DFT results

ωB97X-D3(BJ) gives gaseous WF5(OEt)⁻ (doublet, anion of: ethoxopentafluorotungsten) a shortest centre–ligand W–F bond distance of 1.888 Å, a longest centre–ligand distance r$_{max}$(W–F) of 1.943 Å, a d(W–O) of 1.870 Å, a smallest angle subtended at tungsten by two bonded fluorine atoms of 88 °, a largest fluorine–tungsten–fluorine bond angle of 179 ° and a minimum bond angle θ(F–W–O) of 86 °.
r²SCAN+SOC gives Tl$_{2}$Li$_{5}$ (R$\bar{3}$m, no. 166) (r2SCAN-relaxed structure) a mean Fermi velocity v$_{F}$ of 7.94 ×10⁵ m/s.
PBE0-D3(BJ)//ωB97X-D3(BJ) predicts that the gas-phase dissociative ionization e⁻ + InMe3(NCMe) → InMe2(NCMe) + CH3⁺ + 2 e⁻ (NCMe: acetonitrile) (remark: not checked against measurements) has a thermochemical threshold at 0 K of 12.69 eV.
r²SCAN with semicore states gives an O atom (bonded to 2 In and 1 Zn at 1.90 to 2.11 Å) in low-density non-crystalline InGaZnO$_{4}$ (mass density 4.75 g/cm³) (pristine structure from quench run 1) (remark: such values missed their lab check; a learned potential made the glass) a ¹⁷O quadrupole coupling C_Q (eQV_zz/h) of 5.36 MHz.
DFT (LDA) gives Zr-doped rutile TiO$_{2}$ (1 Zr replacing Ti in 8 formula units) (commensurately strained (101) thin film on SnO$_{2}$, film space group P1, ideal rutile frame, monodomain, mechanically clamped (constant strain), 0 K) (remark: the same calculation in r2SCAN+rVV10 missed its lab check; for one orientation of the dopants; the cell is polar, so this may be a frozen ferroelectric's response; r2SCAN+rVV10 missed a lab check of how strain shifts anatase's soft mode; undoped rutile TiO2 comes out much too soft) an out-of-plane polarization change ΔP$_{⊥}$ under a field of 1 MV/cm applied in the softer sense of 11.75 μC/cm2 and an energy density ∫E dP on charging to 1 MV/cm in the softer of the two out-of-plane directions of 5.87 J/cm³.
r²SCAN ΔSCF on r²SCAN+rVV10 geometries predicts that a C atom (in C6H18HfN3; bonded to 3 H and C; one of 2 alike) of the adsorbed product of the step O-Hf(NEtMe)3* + NH3 → O-Hf(NH2)(NEtMe)2* + HNEtMe (earlier: Hf(NEtMe)4 binds at O-H and loses NEtMe as HNEtMe) on α-cristobalite SiO$_{2}$(101) surface with 4.9 single silanol groups per nm² (0.61 nm⁻² coverage) (remark: not checked against measurements; the product may have lower forms) has a C 1s XPS chemical shift with respect to C bonded to 3 H and one C in gaseous tetrakis(ethylmethylamido)hafnium of -0.35 eV, an initial-state part of the C 1s shift (relative to C bonded to 3 H and C in gaseous Hf(NEtMe)4) of 0.25 eV and a final-state (screening) part of the C 1s shift (relative to C bonded to 3 H and C in gaseous Hf(NEtMe)4) of -0.60 eV.
RPBE ΔSCF on r²SCAN+rVV10 geometries predicts that a surface W atom (bonded to 10 W, and to C of the adsorbate; level with the adsorbate-free surface's top heavy atom) beside intact adsorbed CO2 on pristine W(110) (0.88 nm⁻² coverage) (remark: its lab check passed, but had no case like this; at best metastable, as a reacted form is lower) has a W 4f7/2 core-level binding energy relative to E$_{F}$ (calibrated against one experimental peak) of 31.05 eV and a W 4f7/2 binding energy shift relative to the substrate peak of -0.34 eV.
DFT-HSE06 predicts that Zr5CSb3 (P63/mcm) (r2SCAN structure) has a resistivity–mean free path product for transport along a, constant-λ approximation of 35.7 ×10⁻¹⁶ Ω m², a resistivity–mean free path product for transport along c, constant-λ approximation of 19.0 ×10⁻¹⁶ Ω m² and a resistivity scaling figure of merit ρλ (constant-λ approximation, from orientation-averaged σ) of 27.6 ×10⁻¹⁶ Ω m².
ωB97M-V/C-PCM//B3LYP-D4 gives aqueous Si-O scission with H$_{2}$F$_{3}$⁻ as the etching species (Si(OH)$_{2}$F-OSi(OH)$_{3}$ cluster for SiO$_{2}$) (3 additional explicit water molecules, 1 M etchant, associative pathway, not the lowest path found) (remark: this method missed its lab check) a largest free energy barrier at 25 °C measured from the reactants or any preceding minimum of 39.9 kJ mol⁻¹.
ωB97X-D3(BJ) gives the gas-phase reaction CoCp(CO) + cyclo[NHSiH2NHSiH2] → CoH(cyclo[NSiH2NHSiH2])Cp(CO) (second reactant: a molecular model of a silazane ring of two Si; surface modeled: silicon nitride) a H···N separation in the product after cleavage of this bond of 2.32 Å, a H–N Mayer bond order in the product (broken bond) of 0.00, a new Co–H bond length in the product of 1.44 Å, a Mayer bond order of the new Co-H bond in the product of 0.84, a new Co–N bond length in the product of 1.89 Å and a Mayer bond order of the new Co-N bond in the product of 0.79.
HSE06 ΔSCF on r²SCAN+rVV10 geometries gives a C atom (in C4H10Ga; bonded to 3 H and C; one of 2 alike) of reacted GaEt3 (split into C4H10Ga (on Si) and C2H5 (on Si)) on bare Si(100), with buckled dimers (p(2×2)) (coverage 0.85 per nm²) (remark: its lab check passed, but had no case like this; other products may be lower) a C 1s BE (vs. E$_{vac}$ of the adsorbate-free surface, one-point calibration to experiment) of 289.48 eV.
r²SCAN+rVV10 predicts that Co grown pseudomorphically on the clean (100) surface of cubic TaN (3 ML coverage) (remark: includes a change of the substrate itself; a soft, vacancy-free slab, unlike the real crystal; the slab's layers can slide, which moves energies by 0.2 eV) has a WF of 4.41 eV, a nearest-neighbor distance from the first layer to substrate N of 2.00 Å, a mean Bader charge per first-layer atom of -0.07 e, a magnitude of the Hirshfeld spin population N↑ − N↓ per atom in the top layer of 2.20 μ_B and a d-band center of the top layer relative to the Fermi level of -2.15 eV.
rev-vdW-DF2//r²SCAN+rVV10 gives AlMe2Cl adsorbed on bare rutile GeO2(110) (coverage 0.93 per nm², intact) (remark: not checked against measurements; depends on the slab's thickness; at best metastable, as a reacted form is lower in r2SCAN+rVV10) an E$_{ad}$ with ½ E([AlMe2Cl]2) as the gas-phase reference of -1.43 eV.
ωB97M-V without VV10//ωB97X-D3(BJ) predicts that gaseous CoBr3 (name: cobalt tribromide) (remark: not checked against measurements) has an average static electronic dipole polarizability of 16.3 Å^3.
BEEF-vdW on rescaled rev-vdW-DF2 geometries gives one Hf atom replacing one Al atom 5.8 Å under the Al-terminated (100) face of RuAl (remark: the same calculation in rev-vdW-DF2 missed its lab check on pure metals) a substitution energy of Hf for Al relative to bulk Hf and bulk Al of -0.38 eV.
r²SCAN + Boltzmann transport with a constant relaxation time predicts that Li2Si (R-3m) (r2SCAN structure) (remark: this method missed its lab check on Hall coefficients for a constant mean free path; so anisotropic that a polycrystal's value can lie far from the mean) has an ordinary Hall effect (OHE) coefficient in a weak a-axis magnetic field at 295 K (negative for electrons) of -3.52 ×10⁻¹⁰ m³/C, a 295 K low-field ordinary Hall coefficient (B along c, electrons negative, holes positive) of -0.719 ×10⁻¹⁰ m³/C and a direction-averaged ordinary low-field Hall coefficient R$_{H}$ at 295 K (negative for electrons) of -2.58 ×10⁻¹⁰ m³/C.